## Co2Ni2Cu3 (space group Imm2), at a pressure of 4 GPa
vdW-DF2 results
density of electronic states g(E) within roughly 0.2 eV on either side of the Fermi level: 1.042 states/eV per atom
spin polarization near the Fermi level: -67.49 %
highest spin magnetic moment among all atomic sites: 1.510 Bohr magnetons

## Ti3Ga (space group I4/mmm), (001) biaxial strain, ε = +3%
r2SCAN-L results
density of electronic states g(E) within roughly 0.2 eV on either side of the Fermi level: 0.986 states/eV per atom
⟨vF⟩: 2.234 10⁵ m/s

## Ta2Se (space group P4/nmm), -1% biaxial strain in the (001) plane
LDA results
density of electronic states g(E) within roughly 0.2 eV on either side of the Fermi level: 0.694 states/eV per atom

## TaNbInB (space group P-3m1)
MGGAC results
density of electronic states g(E) within roughly 0.2 eV on either side of the Fermi level: 0.237 states/eV per atom